Calculated properties

Q: What does DFT-r2SCAN give for Y at the coincidence interface of Cu(111) with bcc Ta(110) (lowest-energy site, 1 solute atom per 0.78 nm², 14:10 coincidence of surface unit cells, 10.2° in-plane rotation, Ta strained by 3.1% and -2.7%) (remark: an idealized interface, with no sites tried inside the Ta)?
A: The shortest Y-Cu distance from the solute is 2.66 Å, the Bader charge of the yttrium solute is 1.54 e and the Y solute Voronoi volume is 14.3 Å3.

Task: estimate the DLPNO-CCSD(T)/CBS//B3LYP-D4 plus ωB97M-V/SMD solvation result for the HF + Ge(OH)$_{2}$(GeH$_{3}$)(OGeH$_{3}$) reaction yielding GeH$_{3}$(OH) + GeF(OH)$_{2}$(GeH$_{3}$) in water (undissociated solutes at 1 mol L⁻¹ in pure water, no explicit solvent molecules) (remark: checked against only a few measurements; the continuum hydrates HF too weakly).
Answer: free energy of reaction ΔG$_{r}$ (T = 25 °C) -28.6 kJ mol⁻¹

Task: estimate the DFT-r2SCAN result for Hf$_{0.5}$Zr$_{0.5}$O$_{2}$ in the tetragonal P42/nmc structure with Ho replacing 18.8% of the cations, charge-balanced by vacancies on 4.69% of the O sites (stress-free, Hf$_{13}$Zr$_{13}$Ho$_{6}$O$_{61}$ SQS supercell, one configuration) (remark: the same calculation in r2SCAN+rVV10 missed its lab check; the polar phase is strongly distorted; a more distorted form of the stress-free polar phase is lower; the tetragonal cell is distorted, and is tetragonal only on average; nearer to cubic than to tetragonal).
Answer: total energy difference with respect to the polar Pca2_1 polymorph -63.5 meV per formula unit

Task: estimate the RPBE//r2SCAN+rVV10 result for the reaction Ga(tfac)* + 2 F* → Ga vacancy + GaF2(tfac)(g) (tfac = trifluoroacetylacetonate) at a top Ga atom (originally bonded to 5 F) on fivefold site on the (01$\bar{1}$2) surface of GaF$_{3}$ (2.01 nm² supercell) (remark: not checked against measurements).
Answer: desorption energy of the volatile etch product 1.29 eV

Task: estimate the r2SCAN molecular dynamics result for the recoil ejection of GeH from the surface of Ge(100)-(2×1) where each dimer bears one OH on one atom and one H on the other, the OH all on the same side of the row (individual trajectory after a 8.223 eV surface-normal kick toward the vacuum on GeH as a whole, linked to the slab by 3 Ge–Ge bonds, its Ge located 2.12 Å below the uppermost atom, 1.28 nm² cell at 0 K).
Answer: net restoring force F acting on the recoiling GeH at 11.8 fs 3.08 eV/Å, net restoring force F acting on the recoiling GeH at 23.8 fs 4.07 eV/Å, net restoring force F acting on the recoiling GeH at 38.8 fs 2.66 eV/Å, net restoring force F acting on the recoiling GeH at 55.3 fs 1.27 eV/Å, net restoring force F acting on the recoiling GeH at 75.67 fs 1.31 eV/Å and net restoring force F acting on the recoiling GeH at 98.26 fs 0.75 eV/Å

Task: estimate the r2SCAN ΔSCF result for an In atom (neighbours O at 2.05, 2.11, 2.16, 2.16 and 2.36 Å; nearest metal Ga at 3.03 Å) in amorphous InGaZnO$_{4}$ generated with a cooling rate of 3 K/ps (pristine, quenched model 6) (remark: not checked against measurements; a learned potential made the glass).
Answer: In 3d chemical shift in binding energy, referenced to the average of all In sites in the defect-free film 0.33 eV

Task: estimate the r2SCAN-D4//rev-vdW-DF2 result for solid C19H46N3SbSi3 (SMILES CC(C)(C)[N]1[Sb]2[N](C(C)(C)C)[Si](C)(C)C([Si]1(C)C)[Si](C)(C)[N]2C(C)(C)C) (molecular crystal, space group P21/c, 4 formula units per primitive cell) (remark: the same calculation in rev-vdW-DF2 missed its lab check on differences between like compounds).
Answer: E$_{sub}$ (no ZPE or thermal corrections) 122.6 kJ mol⁻¹, Δ$_{sub}$H at 298 K (approximated by static Δ$_{sub}$E − 2RT) 117.7 kJ mol⁻¹ and van der Waals (D4) contribution to the static-lattice sublimation energy 90.7 kJ mol⁻¹

Q: What does HSE06 on r2SCAN geometries give for a Ga atom (bonded to 4 O at 1.82 to 1.91 Å) (the 3rd highest in coupling of 3 such) in amorphous ternary oxide containing indium and gallium in a mole ratio of 1 to 1 (pristine, quenched model 6) (remark: such values missed their lab check; a learned potential made the glass)?
A: The nuclear quadrupole coupling constant C_Q of ⁷¹Ga is -12.4 MHz.

Q: What does harmonic transition-state theory on r2SCAN+rVV10//rev-vdW-DF2 give for the reaction AlFI2* → AlI2* + F* on Al-terminated NiAl(100) (remark: the same calculation in rev-vdW-DF2 missed its lab check on barriers; an adsorbate has partly split)?
A: The log10 of the reverse rate coefficient in s⁻¹ per surface site at 300 °C, for unit coverages of the reacting species is 7.9.

Task: estimate the r2SCAN+rVV10 result for one Kr atom in amorphous phase of Al$_{2}$SiO$_{5}$ (guest in the most stable position of one cell, its centre 2.55 Å from the nearest atom of the empty glass, nearest guest–host pair Kr–O at 2.78 Å) (remark: not checked against measurements; a learned potential made the glass).
Answer: solution energy (relative to the free gas, negative if bound) 0.36 eV and zero-point energy correction to the solution energy 0.02 eV

Task: estimate the HSE06 on r2SCAN geometries result for an O atom (bonded to 1 In and 3 Zn; 3.42 Å from the defect) at an O vacancy with one H 2.4 Å away (charge -1; as H on metal; the missing O was bonded to 2 In, 1 Ga and 1 Zn; the metals nearest to the vacant site are In at 1.7 Å, Ga at 1.9 Å, Zn at 2.3 Å, In at 2.6 Å and Zn at 3.4 Å) in amorphous In-Ga-Zn oxide (In:Ga:Zn = 1:3:6) (remark: such values missed their lab check; a learned potential made the glass; it may ionize in a larger cell; metals trap two of the electrons, and in HSE06 such forms are almost never as stable as charge +1).
Answer: nuclear quadrupole coupling constant C_Q of ¹⁷O -2.29 MHz

Q: What does ωB97M-V/C-PCM//B3LYP-D4 give for the oxidation of the Ge–Si bond in GeH(SiH$_{3}$)$_{2}$-SiH$_{3}$ (a cluster model of SiGe) by aqueous H$_{2}$O$_{2}$ in the presence of NH$_{3}$ (+3 explicit H2O, [etchant] = 1 mol/L, preassociated, alternative to the lowest path, stepwise oxidation) (remark: this method missed its lab check; ωB97M-V's barriers for Ge and SiGe are far above those from measured etch rates)?
A: The Gibbs free energy barrier at 25 °C (largest rise from the reactants or any preceding minimum) is 84.2 kJ mol⁻¹.